Relaxed structures from a DFT study of an adlayer of EtCp on Al-terminated Ni2Al3(10-11)

They can include metastable forms and reference structures, such as a clean host or a free molecule. Learned potentials proposed many of the starting structures, and made any amorphous part.

A slab (Al60C28H36Ni30), relaxed in rev-vdW-DF2 with the first 50 atoms held:
154
Lattice="11.7163 0 0 -5.5533 10.3166 0 0 0 30" pbc="T T F"
Al 5.361 1.13 6
Al 1.908 3.193 6
Al -1.546 5.256 6
Al 6.716 7.32 6
Al 3.262 9.383 6
Al 2.685 0.572 6.107
Al 8.154 1.882 6.054
Al -0.769 2.635 6.107
Al 4.7 3.946 6.054
Al 7.493 4.698 6.107
Al 1.246 6.009 6.054
Al 4.039 6.762 6.107
Al -2.208 8.072 6.054
Al 0.585 8.825 6.107
Al 6.055 10.136 6.054
Ni 9.837 0.777 7.418
Ni 6.383 2.841 7.418
Ni 2.929 4.904 7.418
Ni -0.524 6.967 7.418
Ni -3.978 9.031 7.418
Ni 7.162 0.221 7.528
Ni 3.708 2.284 7.528
Ni 0.254 4.348 7.528
Ni -3.2 6.411 7.528
Ni 5.063 8.474 7.528
Al 2.598 0.427 8.839
Al -0.856 2.49 8.839
Al 7.407 4.553 8.839
Al 3.953 6.617 8.839
Al 0.499 8.68 8.839
Al 5.391 1.179 8.892
Al 8.184 1.932 8.946
Al 1.937 3.243 8.892
Al 4.73 3.995 8.946
Al -1.517 5.306 8.892
Al 1.276 6.059 8.946
Al 6.746 7.369 8.892
Al -2.178 8.122 8.946
Al 3.292 9.433 8.892
Al 6.085 10.185 8.946
Ni 7.074 0.074 10.257
Ni 3.62 2.138 10.257
Ni 0.166 4.201 10.257
Ni -3.287 6.264 10.257
Ni 4.975 8.328 10.257
Ni 0.945 1.582 10.366
Ni 9.207 3.645 10.366
Ni 5.753 5.708 10.366
Ni 2.299 7.771 10.366
Ni -1.155 9.835 10.366
Al 8.093 1.826 11.638
Al 4.68 3.862 11.644
Al 2.602 0.438 11.684
Al -0.841 2.557 11.744
Al 1.99 3.3 11.697
Al -1.468 5.37 11.706
Al 1.193 5.927 11.659
Al 3.995 6.661 11.743
Al 6.781 7.436 11.725
Al -2.263 7.974 11.727
Al 3.317 9.501 11.715
Al 6.004 10.04 11.672
Al 5.409 1.214 11.828
Al 7.456 4.625 11.802
Al 0.535 8.731 11.752
Ni 0.813 1.428 13.126
Ni 9.928 0.848 13.189
Ni 2.957 5.001 13.177
Ni 5.658 5.514 13.229
Ni -0.47 7.073 13.227
Ni 2.216 7.574 13.17
Ni -1.243 9.686 13.157
Ni 6.428 2.925 13.286
Ni 9.075 3.454 13.256
Ni -3.904 9.145 13.274
Al 1.812 3.248 14.321
Al -1.582 5.304 14.32
Al 2.723 0.703 14.4
Al 8.005 1.514 14.36
Al 4.468 3.677 14.409
Al 6.785 7.306 14.355
Al 3.347 9.319 14.353
Al 1.13 5.834 14.524
Al 5.343 1.13 14.625
Al -0.829 2.568 14.628
Al 4.029 6.67 14.602
Al 0.627 8.783 14.585
Al 5.964 9.974 14.567
Al 7.419 4.612 14.746
Al -2.238 8.027 14.746
C -0.093 9.126 16.448
C 5.217 0.345 16.544
H 1.077 0.261 16.579
C 0.011 0.5 16.624
C -1.507 8.507 16.645
C -0.455 1.884 16.73
H 8.839 4.456 16.663
C 3.723 6.157 16.683
C 7.747 4.54 16.819
H 0.259 2.696 16.884
H 4.772 4.173 16.944
C 3.831 4.727 16.894
C 2.335 6.479 16.941
H 4.532 6.818 17.013
H 1.928 7.487 17.003
H 6.005 0.866 17.108
H -0.435 4.707 17.105
C 3.9 0.46 17.211
H 7.244 2.37 17.238
C 2.577 4.226 17.23
H -1.493 7.538 17.167
C 1.635 5.309 17.277
H 0.554 8.81 17.291
C 5.2 10.006 17.258
H 7.663 6.736 17.374
H 5.264 8.923 17.363
C -2.258 9.557 17.37
C 10.03 1.828 17.451
H 2.354 3.183 17.455
C 7.133 3.412 17.528
C 7.335 5.721 17.595
C 9.694 0.496 17.733
H 3.536 1.385 17.668
H 2.182 9.957 17.7
H 9.449 2.693 17.764
C 0.228 5.258 17.801
H -0.166 6.286 17.833
H -4.162 8.672 17.875
C -3.357 9.263 18.344
C 8.463 0.013 18.443
C 6.399 3.888 18.582
C 6.515 5.335 18.628
H -3.818 10.203 18.688
H 7.978 0.87 18.939
H 3.595 8.323 18.993
H 0.482 3.59 19.202
C 0.13 4.633 19.198
H 5.785 3.289 19.258
H -2.449 7.496 19.279
H 6.025 7.268 19.395
H -0.914 4.635 19.547
C 3.18 9.224 19.468
H 4.734 6.07 19.553
C 5.829 6.208 19.634
C -2.82 8.492 19.562
H 0.738 5.197 19.921
H 2.248 8.927 19.972
H -1.994 9.046 20.034
H 3.894 9.561 20.234
H -3.614 8.352 20.31
C 6.259 5.915 21.077
H 7.342 6.066 21.2
H 6.037 4.873 21.351
H 5.735 6.57 21.788

A slab (Al60C28H36Ni30), relaxed in rev-vdW-DF2 with the first 50 atoms held:
154
Lattice="11.7163 0 0 -5.5533 10.3166 0 0 0 30" pbc="T T F"
Al 5.361 1.13 6
Al 1.908 3.193 6
Al -1.546 5.256 6
Al 6.716 7.32 6
Al 3.262 9.383 6
Al 2.685 0.572 6.107
Al 8.154 1.882 6.054
Al -0.769 2.635 6.107
Al 4.7 3.946 6.054
Al 7.493 4.698 6.107
Al 1.246 6.009 6.054
Al 4.039 6.762 6.107
Al -2.208 8.072 6.054
Al 0.585 8.825 6.107
Al 6.055 10.136 6.054
Ni 9.837 0.777 7.418
Ni 6.383 2.841 7.418
Ni 2.929 4.904 7.418
Ni -0.524 6.967 7.418
Ni -3.978 9.031 7.418
Ni 7.162 0.221 7.528
Ni 3.708 2.284 7.528
Ni 0.254 4.348 7.528
Ni -3.2 6.411 7.528
Ni 5.063 8.474 7.528
Al 2.598 0.427 8.839
Al -0.856 2.49 8.839
Al 7.407 4.553 8.839
Al 3.953 6.617 8.839
Al 0.499 8.68 8.839
Al 5.391 1.179 8.892
Al 8.184 1.932 8.946
Al 1.937 3.243 8.892
Al 4.73 3.995 8.946
Al -1.517 5.306 8.892
Al 1.276 6.059 8.946
Al 6.746 7.369 8.892
Al -2.178 8.122 8.946
Al 3.292 9.433 8.892
Al 6.085 10.185 8.946
Ni 7.074 0.074 10.257
Ni 3.62 2.138 10.257
Ni 0.166 4.201 10.257
Ni -3.287 6.264 10.257
Ni 4.975 8.328 10.257
Ni 0.945 1.582 10.366
Ni 9.207 3.645 10.366
Ni 5.753 5.708 10.366
Ni 2.299 7.771 10.366
Ni -1.155 9.835 10.366
Al 4.649 3.884 11.614
Al 2.62 0.461 11.711
Al 8.092 1.788 11.674
Al -0.846 2.524 11.717
Al 7.431 4.611 11.742
Al -1.435 5.36 11.69
Al 1.205 5.942 11.668
Al -2.278 7.979 11.663
Al 0.555 8.724 11.746
Al 3.344 9.494 11.719
Al 6.017 10.037 11.663
Al 5.408 1.232 11.755
Al 1.947 3.293 11.788
Al 3.977 6.68 11.785
Al 6.745 7.414 11.789
Ni 0.834 1.428 13.13
Ni -1.217 9.671 13.08
Ni 6.459 2.902 13.172
Ni 9.085 3.505 13.161
Ni 5.646 5.546 13.188
Ni -0.508 7.086 13.216
Ni -3.928 9.093 13.159
Ni 9.887 0.872 13.251
Ni 2.922 5.007 13.26
Ni 2.185 7.587 13.279
Al -1.982 5.53 14.234
Al 4.564 3.691 14.301
Al 3.094 9.51 14.37
Al 2.659 0.51 14.469
Al 5.372 1.129 14.462
Al -0.809 2.688 14.479
Al 2.043 3.078 14.505
Al 1.007 5.766 14.493
Al 6.949 7.183 14.496
Al 5.99 10.001 14.505
Al 8.087 1.795 14.602
Al -2.256 8.112 14.624
Al 0.518 8.774 14.635
Al 7.349 4.522 14.679
Al 3.997 6.694 14.664
C -0.049 3.435 16.191
C 3.377 0.147 16.33
C 4.909 0.479 16.349
C 0.222 4.949 16.262
C 6.182 7.697 16.304
C 6.02 9.234 16.406
C 1.354 2.884 16.463
H -0.663 5.556 16.507
C 4.738 7.186 16.551
C -2.244 8.975 16.65
H 6.918 1.721 16.691
C 0.04 9.457 16.684
H 1.401 1.831 16.759
C 7.601 2.566 16.807
C 7.134 3.964 16.759
H 6.054 4.178 16.758
H -4.8 9.75 16.792
H -0.729 3.153 17.022
H 4.715 6.195 17.043
H 2.85 0.713 17.114
H 5.119 1.214 17.148
H 6.823 7.354 17.147
H -3.141 8.543 17.107
C -0.982 8.566 17.127
C 1.378 5.072 17.181
H 0.992 9.48 17.221
C 2.03 3.876 17.3
C 4.843 9.408 17.272
H 4.02 3.128 17.378
C 4.123 8.261 17.391
H 1.76 6.005 17.584
C 8.696 2.531 17.687
C 7.987 4.68 17.671
H 2.052 7.87 17.715
H 10.165 0.026 17.78
H 9.257 1.636 17.939
H 7.888 5.743 17.897
H -1.584 6.679 17.925
C 3.292 3.615 18.058
H 0.144 7.028 18.146
C -0.855 7.478 18.135
C 8.943 3.822 18.219
C 2.963 8.052 18.311
H 3.744 4.57 18.378
H -0.859 4.667 18.726
H 2.423 10.122 18.792
H 3.132 7.114 18.873
H 2.641 1.749 19.005
C -1.711 4.173 19.225
H -0.646 2.269 19.338
C 3.089 2.714 19.286
C 2.704 9.187 19.301
C -1.159 8.069 19.527
H -2.193 8.44 19.579
H 4.049 2.509 19.784
H -0.486 8.909 19.755
H -2.127 4.916 19.927
H 3.6 9.393 19.904
C -1.173 2.971 20.004
H 2.417 3.196 20.012
H 1.885 8.925 19.988
H -1.026 7.299 20.301
H 9.735 2.42 20.507
H -0.452 3.296 20.767

A slab (Al60C28H36Ni30), relaxed in rev-vdW-DF2 with the first 50 atoms held:
154
Lattice="11.7163 0 0 -5.5533 10.3166 0 0 0 30" pbc="T T F"
Al 5.361 1.13 6
Al 1.908 3.193 6
Al -1.546 5.256 6
Al 6.716 7.32 6
Al 3.262 9.383 6
Al 2.685 0.572 6.107
Al 8.154 1.882 6.054
Al -0.769 2.635 6.107
Al 4.7 3.946 6.054
Al 7.493 4.698 6.107
Al 1.246 6.009 6.054
Al 4.039 6.762 6.107
Al -2.208 8.072 6.054
Al 0.585 8.825 6.107
Al 6.055 10.136 6.054
Ni 9.837 0.777 7.418
Ni 6.383 2.841 7.418
Ni 2.929 4.904 7.418
Ni -0.524 6.967 7.418
Ni -3.978 9.031 7.418
Ni 7.162 0.221 7.528
Ni 3.708 2.284 7.528
Ni 0.254 4.348 7.528
Ni -3.2 6.411 7.528
Ni 5.063 8.474 7.528
Al 2.598 0.427 8.839
Al -0.856 2.49 8.839
Al 7.407 4.553 8.839
Al 3.953 6.617 8.839
Al 0.499 8.68 8.839
Al 5.391 1.179 8.892
Al 8.184 1.932 8.946
Al 1.937 3.243 8.892
Al 4.73 3.995 8.946
Al -1.517 5.306 8.892
Al 1.276 6.059 8.946
Al 6.746 7.369 8.892
Al -2.178 8.122 8.946
Al 3.292 9.433 8.892
Al 6.085 10.185 8.946
Ni 7.074 0.074 10.257
Ni 3.62 2.138 10.257
Ni 0.166 4.201 10.257
Ni -3.287 6.264 10.257
Ni 4.975 8.328 10.257
Ni 0.945 1.582 10.366
Ni 9.207 3.645 10.366
Ni 5.753 5.708 10.366
Ni 2.299 7.771 10.366
Ni -1.155 9.835 10.366
Al 1.196 5.944 11.64
Al 5.42 1.25 11.743
Al 8.097 1.796 11.725
Al -0.818 2.528 11.741
Al 1.979 3.321 11.685
Al 4.668 3.852 11.685
Al -1.468 5.362 11.738
Al 3.983 6.665 11.727
Al 6.781 7.446 11.703
Al -2.27 7.991 11.712
Al 3.341 9.499 11.71
Al 6.001 10.047 11.703
Al 2.619 0.482 11.754
Al 7.431 4.625 11.76
Al 0.552 8.744 11.755
Ni 9.125 3.539 13.109
Ni -1.207 9.701 13.113
Ni 9.914 0.873 13.218
Ni 0.833 1.377 13.237
Ni 3.017 5.003 13.196
Ni 5.641 5.535 13.194
Ni -0.474 7.072 13.213
Ni 2.188 7.587 13.184
Ni -3.948 9.15 13.233
Ni 6.443 2.953 13.265
Al 1.965 3.162 14.296
Al 6.765 7.319 14.323
Al 3.185 9.448 14.331
Al 5.467 1.121 14.43
Al -1.604 5.346 14.437
Al 1.105 5.712 14.4
Al -0.77 2.678 14.538
Al 2.734 0.526 14.586
Al 4.567 3.791 14.611
Al 4.03 6.802 14.559
Al -2.298 7.988 14.625
Al 0.549 8.746 14.645
Al 8.152 1.792 14.651
Al 7.482 4.656 14.656
Al 5.884 9.947 14.737
C 8.696 2.646 16.411
C -1.498 2.983 16.428
C -1.763 8.801 16.415
C -2.174 10.298 16.482
C 7.976 4 16.602
C -0.231 8.793 16.585
H 5.722 6.054 16.746
H 0.521 0.722 16.799
C 4.692 5.709 16.79
C 3.547 6.541 16.816
H -4.045 8.533 16.835
C 6.066 10.126 16.847
H 2.236 2.343 16.942
C -1.453 4.392 16.911
C 4.274 4.353 16.934
C 4.605 0.665 16.972
H 3.576 7.622 16.963
H -0.925 2.326 17.101
C 2.416 5.686 17.094
H 0.17 7.93 17.143
H 2.532 0.15 17.166
H 7.739 0.122 17.232
H 4.955 3.553 17.227
H 7.049 3.947 17.192
C 2.858 4.371 17.219
C 9.007 4.885 17.163
C 0.086 10.1 17.172
H 8.464 1.998 17.267
H -0.545 4.888 17.263
H 1.403 6.038 17.3
H -2.214 8.276 17.267
C 6.744 8.894 17.263
H 4.597 1.682 17.357
H 0.976 3.421 17.55
C 2.046 3.185 17.635
H 7.969 6.703 17.576
C 4.907 10.204 17.75
H 9.77 0.724 17.804
C 6.892 0.017 17.938
C -3.014 6.036 18.052
H -2.099 6.618 18.24
C 6.021 8.287 18.259
H 6.606 2.137 18.411
H 1.555 9.402 18.487
C 4.888 9.112 18.59
H 6.248 7.337 18.738
C 6.829 1.188 18.919
C 2.343 2.716 19.068
H 3.404 2.452 19.195
H 1.74 1.829 19.316
H 7.181 5.021 19.269
H 7.785 1.32 19.447
C 8.142 5.542 19.398
H 3.283 7.957 19.433
H 6.045 1.018 19.672
C 3.937 8.807 19.71
H 2.106 3.512 19.791
H 8.843 4.842 19.878
H 3.276 9.67 19.877
H 7.981 6.39 20.08
H 5.275 7.562 20.916
C 4.652 8.462 21.023
H 5.309 9.286 21.338
H 3.927 8.271 21.827

A slab (Al60C35H45Ni30), relaxed in rev-vdW-DF2 with the first 50 atoms held:
170
Lattice="11.7163 0 0 -5.5533 10.3166 0 0 0 30" pbc="T T F"
Al 5.361 1.13 6
Al 1.908 3.193 6
Al -1.546 5.256 6
Al 6.716 7.32 6
Al 3.262 9.383 6
Al 2.685 0.572 6.107
Al 8.154 1.882 6.054
Al -0.769 2.635 6.107
Al 4.7 3.946 6.054
Al 7.493 4.698 6.107
Al 1.246 6.009 6.054
Al 4.039 6.762 6.107
Al -2.208 8.072 6.054
Al 0.585 8.825 6.107
Al 6.055 10.136 6.054
Ni 9.837 0.777 7.418
Ni 6.383 2.841 7.418
Ni 2.929 4.904 7.418
Ni -0.524 6.967 7.418
Ni -3.978 9.031 7.418
Ni 7.162 0.221 7.528
Ni 3.708 2.284 7.528
Ni 0.254 4.348 7.528
Ni -3.2 6.411 7.528
Ni 5.063 8.474 7.528
Al 2.598 0.427 8.839
Al -0.856 2.49 8.839
Al 7.407 4.553 8.839
Al 3.953 6.617 8.839
Al 0.499 8.68 8.839
Al 5.391 1.179 8.892
Al 8.184 1.932 8.946
Al 1.937 3.243 8.892
Al 4.73 3.995 8.946
Al -1.517 5.306 8.892
Al 1.276 6.059 8.946
Al 6.746 7.369 8.892
Al -2.178 8.122 8.946
Al 3.292 9.433 8.892
Al 6.085 10.185 8.946
Ni 7.074 0.074 10.257
Ni 3.62 2.138 10.257
Ni 0.166 4.201 10.257
Ni -3.287 6.264 10.257
Ni 4.975 8.328 10.257
Ni 0.945 1.582 10.366
Ni 9.207 3.645 10.366
Ni 5.753 5.708 10.366
Ni 2.299 7.771 10.366
Ni -1.155 9.835 10.366
Al 8.115 1.812 11.637
Al 4.661 3.875 11.637
Al 1.207 5.939 11.637
Al -2.246 8.002 11.637
Al 6.016 10.065 11.637
Al 5.431 1.245 11.708
Al 1.977 3.308 11.708
Al -1.477 5.371 11.708
Al 6.785 7.435 11.708
Al 3.331 9.498 11.708
Al 2.641 0.505 11.781
Al -0.813 2.568 11.781
Al 7.45 4.631 11.781
Al 3.996 6.695 11.781
Al 0.542 8.758 11.781
Ni 9.895 0.86 13.195
Ni 0.813 1.383 13.236
Ni 6.441 2.923 13.195
Ni 9.075 3.447 13.237
Ni 2.987 4.986 13.195
Ni 5.621 5.51 13.236
Ni -0.467 7.05 13.195
Ni 2.167 7.574 13.237
Ni -3.921 9.113 13.195
Ni -1.286 9.637 13.237
Al 5.343 1.112 14.352
Al 7.983 1.58 14.418
Al 1.889 3.175 14.353
Al 4.53 3.643 14.418
Al -1.567 5.24 14.353
Al 1.075 5.706 14.417
Al 6.698 7.302 14.352
Al -2.378 7.77 14.419
Al 3.243 9.366 14.353
Al 5.884 9.832 14.417
Al 2.596 0.5 14.685
Al -0.857 2.564 14.685
Al 7.404 4.626 14.686
Al 3.951 6.691 14.685
Al 0.496 8.753 14.686
C 2.678 0.251 16.715
H 0.193 1.777 16.671
C -0.773 2.316 16.715
H 8.448 3.833 16.673
C 7.482 4.371 16.716
H 5.003 5.905 16.67
C 4.037 6.444 16.714
H 1.542 7.961 16.672
C 0.576 8.5 16.716
H -1.908 10.03 16.671
H 9.631 0.495 17.116
H 6.17 2.549 17.111
H 2.725 4.623 17.117
H -0.737 6.679 17.113
H -4.185 8.745 17.116
H 6.919 0.219 17.344
H 3.464 2.289 17.338
H 0.016 4.353 17.338
H -3.448 6.408 17.345
H 4.826 8.482 17.335
C 9.889 1.524 17.376
C 6.426 3.578 17.373
C 2.983 5.652 17.377
C -0.48 7.708 17.375
C -3.929 9.775 17.375
C 2.755 1.481 17.519
C -0.695 3.546 17.519
C 7.558 5.6 17.524
C 4.115 7.675 17.517
C 0.655 9.729 17.523
C 1.141 0.145 18.469
C 1.835 1.415 18.534
C 9.406 2.211 18.469
C -1.615 3.481 18.534
C 5.942 4.262 18.468
C 6.636 5.532 18.537
C 2.5 6.34 18.469
C 3.196 7.61 18.533
C -0.963 8.394 18.469
C -0.267 9.663 18.537
H 5.092 0.126 19.275
H 10.892 0.145 19.313
H 8.228 0.638 19.293
H 1.64 2.196 19.27
H 7.441 2.216 19.313
H 4.766 2.685 19.288
H -1.809 4.262 19.271
H 3.976 4.263 19.311
H 1.324 4.767 19.296
H 0.535 6.345 19.314
H 6.44 6.311 19.275
H -2.142 6.819 19.29
H -2.928 8.398 19.313
H 3.002 8.392 19.269
H 6.13 8.886 19.294
C 8.409 1.711 19.472
C 4.945 3.758 19.469
C 1.504 5.841 19.473
C -1.96 7.892 19.471
C 6.308 9.959 19.472
C 8.849 1.93 20.924
C 5.384 3.975 20.922
C 1.944 6.063 20.925
C -1.52 8.108 20.924
C -4.968 10.181 20.924
H 9.816 1.447 21.128
H 6.351 3.492 21.125
H 2.912 5.581 21.129
H -0.554 7.623 21.127
H -4 9.701 21.128
H 0.691 0.936 21.151
H 8.958 3.001 21.152
H 5.492 5.046 21.151
H 2.051 7.135 21.151
H -1.409 9.179 21.153
H 8.108 1.514 21.623
H 4.642 3.558 21.619
H 1.203 5.647 21.624
H -2.263 7.693 21.621
H 6.007 9.764 21.623

A slab (Al60C35H45Ni30), relaxed in rev-vdW-DF2 with the first 50 atoms held:
170
Lattice="11.7163 0 0 -5.5533 10.3166 0 0 0 30" pbc="T T F"
Al 5.361 1.13 6
Al 1.908 3.193 6
Al -1.546 5.256 6
Al 6.716 7.32 6
Al 3.262 9.383 6
Al 2.685 0.572 6.107
Al 8.154 1.882 6.054
Al -0.769 2.635 6.107
Al 4.7 3.946 6.054
Al 7.493 4.698 6.107
Al 1.246 6.009 6.054
Al 4.039 6.762 6.107
Al -2.208 8.072 6.054
Al 0.585 8.825 6.107
Al 6.055 10.136 6.054
Ni 9.837 0.777 7.418
Ni 6.383 2.841 7.418
Ni 2.929 4.904 7.418
Ni -0.524 6.967 7.418
Ni -3.978 9.031 7.418
Ni 7.162 0.221 7.528
Ni 3.708 2.284 7.528
Ni 0.254 4.348 7.528
Ni -3.2 6.411 7.528
Ni 5.063 8.474 7.528
Al 2.598 0.427 8.839
Al -0.856 2.49 8.839
Al 7.407 4.553 8.839
Al 3.953 6.617 8.839
Al 0.499 8.68 8.839
Al 5.391 1.179 8.892
Al 8.184 1.932 8.946
Al 1.937 3.243 8.892
Al 4.73 3.995 8.946
Al -1.517 5.306 8.892
Al 1.276 6.059 8.946
Al 6.746 7.369 8.892
Al -2.178 8.122 8.946
Al 3.292 9.433 8.892
Al 6.085 10.185 8.946
Ni 7.074 0.074 10.257
Ni 3.62 2.138 10.257
Ni 0.166 4.201 10.257
Ni -3.287 6.264 10.257
Ni 4.975 8.328 10.257
Ni 0.945 1.582 10.366
Ni 9.207 3.645 10.366
Ni 5.753 5.708 10.366
Ni 2.299 7.771 10.366
Ni -1.155 9.835 10.366
Al 8.121 1.798 11.617
Al 4.663 3.892 11.622
Al 1.178 5.946 11.64
Al -2.253 7.999 11.63
Al 6.027 10.052 11.62
Al 5.42 1.236 11.696
Al 1.983 3.313 11.703
Al 3.335 9.493 11.683
Al 2.635 0.499 11.767
Al -0.805 2.553 11.757
Al 7.448 4.628 11.772
Al -1.509 5.352 11.793
Al 3.992 6.686 11.769
Al 6.782 7.417 11.777
Al 0.526 8.742 11.784
Ni 6.419 2.885 13.143
Ni 9.908 0.831 13.157
Ni 0.807 1.392 13.213
Ni 9.103 3.425 13.179
Ni 2.98 5.005 13.196
Ni -0.507 7.04 13.244
Ni 2.176 7.585 13.209
Ni -3.925 9.13 13.186
Ni -1.288 9.655 13.239
Ni 5.643 5.529 13.289
Al 1.779 3.238 14.345
Al 4.471 3.585 14.333
Al 3.238 9.379 14.31
Al 5.381 1.093 14.356
Al 8.006 1.58 14.384
Al 1.109 5.787 14.441
Al -2.377 7.852 14.396
Al 5.886 9.793 14.379
Al -1.471 5.149 14.508
Al 6.771 7.28 14.541
Al 7.375 4.448 14.592
Al 2.6 0.576 14.653
Al -0.892 2.476 14.692
Al 3.944 6.712 14.693
Al 0.506 8.741 14.682
C -3.269 6.994 16.146
C -2.529 5.641 16.176
C 8.022 4.685 16.492
H -2.628 7.845 16.507
H 0.031 1.471 16.639
C 2.807 0.575 16.7
C -0.875 2.101 16.732
H 4.907 6.02 16.657
C 3.921 6.513 16.749
H 1.81 8.334 16.667
C 0.773 8.713 16.721
H -1.815 10.292 16.652
H 8.324 3.697 16.865
H -1.845 5.646 17.05
H 9.358 0.4 17.059
H 3.809 2.584 17.073
H 2.661 4.645 17.112
C 7.303 6.801 17.098
H 6.781 0.578 17.172
C 9.703 1.395 17.346
H -0.222 6.755 17.265
C 3.043 1.868 17.372
H 0.109 4.013 17.427
C 7.145 5.465 17.37
C 2.914 5.663 17.413
H 4.644 8.568 17.412
H -4.176 9.261 17.368
C 0.648 10.005 17.417
C -0.137 7.825 17.451
C -3.768 10.251 17.541
C -0.675 3.274 17.587
H 6.763 7.604 17.596
C 3.985 7.718 17.593
H 5.316 4.532 18.041
C 6.304 4.832 18.439
C -0.272 9.88 18.427
C 2.232 1.962 18.474
C 9.266 2.098 18.453
C 2.441 6.301 18.54
C -0.772 8.521 18.457
C 1.449 0.749 18.595
C -1.624 3.281 18.578
C 3.098 7.587 18.631
H 6.799 3.889 18.718
H 7.197 1.958 19.047
H 4.939 0.367 19.081
H 2.185 2.809 19.159
H 0.989 4.863 19.173
H -2.764 8.421 19.232
H -1.742 4.053 19.34
H -1.881 6.892 19.277
H 8.17 0.563 19.442
C 8.197 1.665 19.419
C -1.771 7.979 19.436
H 2.889 8.337 19.396
H 5.551 6.617 19.455
H -0.407 1.111 19.579
C 1.499 5.755 19.568
H 6.251 9.733 19.551
C 0.466 0.446 19.683
C 6.107 5.698 19.685
H 0.715 6.5 19.779
H 7.081 5.979 20.117
H 5.538 5.148 20.449
H 2.976 4.616 20.709
C 8.376 2.213 20.836
H 8.292 3.311 20.86
C 2.213 5.391 20.879
C -1.404 8.265 20.898
C 1.053 0.611 21.09
H -1.33 9.348 21.081
H 9.361 1.945 21.245
H -0.434 7.818 21.163
H -3.639 10.261 21.244
H 1.394 1.644 21.258
H 2.722 6.267 21.309
H 7.605 1.808 21.508
H 1.498 5.012 21.625
H -2.165 7.86 21.581
H 0.3 0.38 21.858

A slab (Al60C35H45Ni30), relaxed in rev-vdW-DF2 with the first 50 atoms held:
170
Lattice="11.7163 0 0 -5.5533 10.3166 0 0 0 30" pbc="T T F"
Al 5.361 1.13 6
Al 1.908 3.193 6
Al -1.546 5.256 6
Al 6.716 7.32 6
Al 3.262 9.383 6
Al 2.685 0.572 6.107
Al 8.154 1.882 6.054
Al -0.769 2.635 6.107
Al 4.7 3.946 6.054
Al 7.493 4.698 6.107
Al 1.246 6.009 6.054
Al 4.039 6.762 6.107
Al -2.208 8.072 6.054
Al 0.585 8.825 6.107
Al 6.055 10.136 6.054
Ni 9.837 0.777 7.418
Ni 6.383 2.841 7.418
Ni 2.929 4.904 7.418
Ni -0.524 6.967 7.418
Ni -3.978 9.031 7.418
Ni 7.162 0.221 7.528
Ni 3.708 2.284 7.528
Ni 0.254 4.348 7.528
Ni -3.2 6.411 7.528
Ni 5.063 8.474 7.528
Al 2.598 0.427 8.839
Al -0.856 2.49 8.839
Al 7.407 4.553 8.839
Al 3.953 6.617 8.839
Al 0.499 8.68 8.839
Al 5.391 1.179 8.892
Al 8.184 1.932 8.946
Al 1.937 3.243 8.892
Al 4.73 3.995 8.946
Al -1.517 5.306 8.892
Al 1.276 6.059 8.946
Al 6.746 7.369 8.892
Al -2.178 8.122 8.946
Al 3.292 9.433 8.892
Al 6.085 10.185 8.946
Ni 7.074 0.074 10.257
Ni 3.62 2.138 10.257
Ni 0.166 4.201 10.257
Ni -3.287 6.264 10.257
Ni 4.975 8.328 10.257
Ni 0.945 1.582 10.366
Ni 9.207 3.645 10.366
Ni 5.753 5.708 10.366
Ni 2.299 7.771 10.366
Ni -1.155 9.835 10.366
Al 8.116 1.812 11.637
Al 4.662 3.875 11.637
Al 1.208 5.939 11.637
Al -2.246 8.002 11.637
Al 6.016 10.065 11.637
Al 5.431 1.245 11.708
Al 1.977 3.308 11.708
Al -1.477 5.371 11.709
Al 6.786 7.435 11.708
Al 3.332 9.498 11.708
Al 2.642 0.505 11.781
Al -0.812 2.568 11.781
Al 7.45 4.631 11.781
Al 3.996 6.694 11.781
Al 0.542 8.758 11.781
Ni 9.895 0.859 13.195
Ni 0.813 1.383 13.237
Ni 6.441 2.923 13.195
Ni 9.076 3.446 13.237
Ni 2.987 4.986 13.195
Ni 5.622 5.51 13.237
Ni -0.467 7.049 13.195
Ni 2.168 7.573 13.237
Ni -3.92 9.112 13.196
Ni -1.286 9.636 13.237
Al 5.344 1.112 14.352
Al 7.984 1.579 14.418
Al 1.89 3.175 14.352
Al 4.53 3.643 14.418
Al -1.566 5.239 14.353
Al 1.076 5.705 14.417
Al 6.698 7.301 14.352
Al -2.377 7.77 14.419
Al 3.243 9.365 14.352
Al 5.884 9.832 14.417
Al 2.597 0.499 14.686
Al -0.857 2.564 14.685
Al 7.405 4.626 14.687
Al 3.952 6.69 14.686
Al 0.497 8.752 14.687
C 2.682 0.252 16.716
H 0.193 1.773 16.669
C -0.772 2.314 16.715
H 8.453 3.83 16.672
C 7.488 4.371 16.717
H 5.007 5.904 16.671
C 4.04 6.441 16.715
H 1.549 7.964 16.672
C 0.582 8.501 16.716
H -1.903 10.033 16.671
H 9.634 0.492 17.115
H 6.173 2.552 17.116
H 2.728 4.62 17.118
H -0.728 6.68 17.119
H -4.177 8.744 17.119
H 6.923 0.223 17.338
H 3.465 2.293 17.339
H 0.017 4.351 17.34
H -3.434 6.406 17.343
H 4.827 8.48 17.336
C 9.891 1.521 17.376
C 6.433 3.581 17.378
C 2.987 5.649 17.378
C -0.471 7.71 17.378
C -3.923 9.774 17.378
C 2.757 1.484 17.52
C -0.693 3.543 17.52
C 7.57 5.6 17.524
C 4.117 7.673 17.519
C 0.66 9.733 17.52
C 1.145 0.144 18.47
C 1.837 1.416 18.535
C 9.408 2.207 18.47
C -1.614 3.477 18.535
C 5.952 4.267 18.472
C 6.651 5.535 18.539
C 2.504 6.337 18.471
C 3.198 7.607 18.535
C -0.955 8.397 18.47
C -0.261 9.668 18.534
H 5.096 0.133 19.27
H 10.897 0.146 19.316
H 8.232 0.632 19.292
H 1.64 2.197 19.271
H 7.444 2.21 19.318
H 4.773 2.694 19.295
H -1.808 4.258 19.273
H 3.989 4.274 19.32
H 1.327 4.763 19.296
H 0.541 6.342 19.32
H 6.46 6.314 19.279
H -2.131 6.824 19.297
H -2.919 8.402 19.318
H 3.004 8.389 19.271
H 6.134 8.885 19.295
C 8.413 1.704 19.473
C 4.956 3.766 19.476
C 1.509 5.836 19.476
C -1.95 7.897 19.475
C 6.313 9.959 19.474
C 8.857 1.92 20.925
C 5.399 3.982 20.928
C 1.953 6.053 20.928
C -1.507 8.117 20.926
C -4.961 10.179 20.926
H 9.823 1.434 21.125
H 6.366 3.498 21.129
H 2.92 5.569 21.128
H -0.541 7.633 21.129
H -3.991 9.701 21.128
H 0.694 0.934 21.152
H 8.968 2.99 21.155
H 5.509 5.052 21.157
H 2.063 7.124 21.156
H -1.396 9.188 21.152
H 8.116 1.504 21.624
H 4.658 3.565 21.627
H 1.212 5.637 21.627
H -2.248 7.704 21.627
H 6.016 9.76 21.625
